Computed values

Within PBEsol (partly with r2SCAN force constants) + T-matrix and Boltzmann transport, As at the Sb position (AsSb) in zinc-blende aluminium antimonide (uncharged defects at 1E20/cm3, 300 K, relaxation-time approx.) (remark: the same calculation in r2SCAN missed its lab check) is found to have a phonon frequency at 50% cumulative lattice thermal conductivity of 1.1 THz and a phonon MFP Λ at κ_cum/κL = 50% of 590 nm. a wurtzite-phase Ga0.67Sc0.33N(0001) layer between two aluminum (111) contacts held at the same potential (8 cation planes thick, ordered alloy with zigzag chains of the rarer cation, fcc Al strained to fit the film, single domain) was studied in r2SCAN+rVV10 (remark: not checked against measurements; an electrode reconstructed; an interface reacted), where its polarisation along the film normal at mid-thickness as a proportion of its bulk value equals 102 %. Within r2SCAN on HSE06 geometries, the As-H pair (As_Si–H_i) in 4H-carborundum (4H polytype, charge +1, spin 1/2, on the quasi-cubic site of Si, about Cs symmetry, nucleus: Si with 4 C at 1.87 Å and 1 H at 1.94 Å, 3.26 Å from the atom with the most spin) (remark: this charge is never the stable one; the isotropic part lacks core polarization) is found to have an isotropic HFCC of ²⁹Si of -44.6 MHz and an anisotropic ²⁹Si hyperfine constant b (A∥ = a + 2b) of -2.86 MHz. Within HSE06 on r2SCAN geometries, a Ga atom (bonded to 5 O; 3.54 Å from the defect) at an O vacancy holding one H (charge -1; as H on metal; the missing O was bonded to 1 Ga and 3 Zn; nearest metals Zn at 2.0 Å, Ga at 2.0 Å, In at 2.1 Å, Zn at 2.8 Å and Ga at 2.9 Å) in a-InGaZnO4 cooled at a rate of 3 × 10¹² K/s (remark: such values missed their lab check; a learned potential made the glass; metals trap two of the electrons, and in HSE06 such forms are almost never as stable as charge +1) is found to have a NQCC C_Q for Ga-71 of -11.4 MHz. Within PBEsol on rescaled r2SCAN geometries, an isolated 0.55 nm thick (0001) slab of hexagonal dipalladium silicide (Pd2Si) (space group P-62m) (3 atomic planes, Pd/Si termination top and bottom, bulk-truncated distance to the next Pd/Si layer 1.75 Å, 300 K, I ∥ [1-100]) (remark: not checked against measurements) is found to have a ballistic Landauer conductance per width of 5.05 G₀/nm, a ballistic conductance per unit area of 0.722 ×10¹⁵ S/m², a ballistic conductance per unit area normalised by its bulk value of 2.09 and a σ/σ_bulk (same constant τ) of 1.35. Within RPBE//rev-vdW-DF2, O2(a) → 2 O(a) over Rh(111) is found to have a reaction barrier measured from the adsorbed reactant of 0.11 eV and an apparent activation energy relative to the gas-phase reactant of -0.81 eV. Within rev-vdW-DF2, SiH3N(CH3)2 adsorbed on the (131) surface of C54-phase TiSi2 with mixed Si/Ti termination (lattice parameters a < b < c) (remark: this method missed its lab check; some starts fell apart, so it may be short-lived) is found to have an adsorption energy ΔE_ads (exothermic negative) of -1.84 eV and a formation energy relative to CH4(g), NH3(g), SiH4(g) and H2(g) of -0.22 eV. Within r2SCAN, wurtzite GaN containing 8.33 at.% yttrium relative to total cations ((0001) growth plane, -3% biaxial strain, disorder represented by a single quasi-random Ga44Y4N48 supercell) (remark: not checked against measurements) is found to have a longitudinal acoustic velocity along c (open circuit) of 7.92 km s⁻¹. tetragonal Ru2BaP2 (space group I4/mmm) (geometry optimized at the r²SCAN level) was studied in HSE06, where its ρ₀λ product along a (constant mean free path approximation) equals 25.1 ×10⁻¹⁶ Ω m², its resistivity–mean free path product for transport along c, constant-λ approximation equals 32.8 ×10⁻¹⁶ Ω m² and its ρ·λ (constant-MFP model, with ρ taken as 3/Tr σ) equals 27.3 ×10⁻¹⁶ Ω m². Within r2SCAN+rVV10, the reaction acetone → C3H6O(CH3)* (in which the surface's Si-C bond parts, with what it took from the surface in brackets) on SiOCH model surface of methylated a-SiO2 (2.8 Si-CH3/nm², 1.4 OH/nm²) (simulation cell cross-section 1.45 nm²) (remark: this method missed its lab check on barriers; one patch of a glass that a learned potential made; the slab may have a lower form) is found to have an activation barrier relative to the adsorbed state of 2.99 eV and an apparent barrier (transition state vs. separated reactants) of 2.16 eV. the aqueous equilibrium [Sn(OH)6]²⁻ + H2O2 ⇌ [Sn(HO2)(OH)5]²⁻ + H2O (ligand, in any protonation state: peroxide) was studied in r2SCAN-D4/SMD//B3LYP-D4 with 12 explicit outer waters (remark: not checked against measurements, and ωB97M-V/SMD's mean absolute error on binding constants is 1.8 log units), where its log_10 K (25 °C) equals 2.7. Within HSE06-D3(BJ)//r2SCAN+rVV10, SiCl4 adsorbed on adsorbate-free Si(100) with p(2×2) dimer buckling (simulation cell cross-section 1.18 nm²) (remark: not checked against measurements) is found to have a molecular E_ads, negative for exothermic adsorption of -0.63 eV.